GGA-PBEsol predicts that AsPS4Sc8 in Amm2, orthorhombic (remark: doubtful: the cell and its end members may not have kept one structure) has an energy of mixing from Sc4AsS2 and Sc4PS2 in the Cmcm structure of 0.203 meV/atom.

GGA-PBEsol gives a neutral vacant Si site (next to 3 Ge and 1 Si) in ordered Si0.5Ge0.25Sn0.25 in P-3m1, trigonal (32 atoms/cell) a density of states within about 0.4 eV of the Fermi level of 0.170 states/eV per atom.

PET-MAD-S 1.6 (machine-learned potential) predicts that AlAu2HgSc4 in C2/m, monoclinic has a volume of 20.0 Å³ per atom.

HSE predicts that Rh2Sr(10-10) surface in P63/mmc, hexagonal (14.0-Å-thick slab) has a work function of 2.46 eV.

GGA-PBEsol predicts that Co3W in Pmmn, orthorhombic has an energy of formation of -0.10 eV per atom.

r²SCAN predicts that BGa2MnTiY2 in Cm, monoclinic has a bulk modulus of 81 GPa.

HSE predicts that a neutral O vacancy (site 3 of 3) in CdZn5O6 in P31m (36-atom cell) has a calculated widest gap near the Fermi level of 2.311 eV and a calculated gap between filled and empty levels of 2.311 eV.

r2SCAN+D3(BJ)-ATM predicts that Pt-site Cu in Cs2PtCl4 (cesium tetrachloroplatinate) in P4/mmm, tetragonal (1 in every 4 substituted) has a substitution energy of -0.21 eV.

MACE-MPA-0 (machine-learned potential) predicts that a neutral vacant Sc site (3-fold site) in BiP2Sc3 in P63/mmc, hexagonal (pure-element reservoirs, 36-atom supercell) has a defect formation energy of 3.30 eV.

Stillinger-Weber (force field) gives Hg2SeTe4Zn3 in R3m, rhombohedral a lowest optical phonon at the zone centre (negative if imaginary) of 25.45 cm⁻¹.

mBEEF predicts that a (110) film of Mg2Sc2MnS6 (about 10 Å thick (on the ordered crystal's own axes), with Te for the outermost S) has a net moment of 0.45 μB per atom.

vdW-DF3-opt1 predicts that NiSi2Ti(101) surface in P4/nmm, tetragonal (9.8-Å-thick slab) (remark: doubtful: it includes the strain energy of another functional's geometry) has a surface energy of 2.24 J/m².